[DFT-r2SCAN] Co₅Al (C2/m, #12): 3d orbital population per Co atom (occupied states) = 7.7, EF-referenced center of mass of the occupied Co 3d partial DOS = -3.07 eV, 3p orbital population per Al atom (occupied states) = 2.7, EF-referenced center of mass of the occupied Al 3p partial DOS = -4.40 eV
[DFT-r2SCAN] Mg₂Pt₃Ga₂ (R-3m, #166): 5d orbital population per Pt atom (occupied states) = 9.1, EF-referenced center of mass of the occupied Pt 5d partial DOS = -3.70 eV, 4s orbital population per Ga atom (occupied states) = 1.3, EF-referenced center of mass of the occupied Ga 4s partial DOS = -7.30 eV, 4p orbital population per Ga atom (occupied states) = 2.5, EF-referenced center of mass of the occupied Ga 4p partial DOS = -4.02 eV
[DFT-r2SCAN] PrPt (Cmcm, #63): 5d orbital population per Pr atom (occupied states) = 2.1, EF-referenced center of mass of the occupied Pr 5d partial DOS = -2.66 eV, 5d orbital population per Pt atom (occupied states) = 9.0, EF-referenced center of mass of the occupied Pt 5d partial DOS = -3.27 eV
[DFT-r2SCAN] Co₂Cu (P-3m1, #164): 3d orbital population per Co atom (occupied states) = 7.8, EF-referenced center of mass of the occupied Co 3d partial DOS = -2.70 eV, 3d orbital population per Cu atom (occupied states) = 9.8, EF-referenced center of mass of the occupied Cu 3d partial DOS = -3.17 eV
[DFT-r2SCAN] Nb₆PdAu (Cmmm, #65): 4d orbital population per Nb atom (occupied states) = 4.2, EF-referenced center of mass of the occupied Nb 4d partial DOS = -1.97 eV, 4d orbital population per Pd atom (occupied states) = 9.1, EF-referenced center of mass of the occupied Pd 4d partial DOS = -3.92 eV, 5d orbital population per Au atom (occupied states) = 9.4, EF-referenced center of mass of the occupied Au 5d partial DOS = -5.61 eV
[r²SCAN+rVV10] K₃Ce₃ThSe₈ (R-3m, #166): 3p orbital population per K atom (occupied states) = 6.0, centroid of the occupied K 3p PDOS (E_VBM = 0) = -14.31 eV, 5d orbital population per Ce atom (occupied states) = 1.7, 4f orbital population per Ce atom (occupied states) = 1.2, centroid of the occupied Ce 4f PDOS (E_VBM = 0) = -0.24 eV, 6d orbital population per Th atom (occupied states) = 2.3
[DFT-r2SCAN] Pd6SnTe2 (I4mm): 5s orbital population per Te atom (occupied states) = 1.8, EF-referenced center of mass of the occupied Te 5s partial DOS = -12.17 eV, 5p orbital population per Te atom (occupied states) = 4.1, EF-referenced center of mass of the occupied Te 5p partial DOS = -4.05 eV
[DFT-r2SCAN] LaNi2Ga2 (I4/mmm): 5d orbital population per La atom (occupied states) = 2.2, EF-referenced center of mass of the occupied La 5d partial DOS = -2.43 eV, 4f orbital population per La atom (occupied states) = 0.2, EF-referenced center of mass of the occupied La 4f partial DOS = -1.57 eV, 3d orbital population per Ni atom (occupied states) = 8.8, EF-referenced center of mass of the occupied Ni 3d partial DOS = -1.82 eV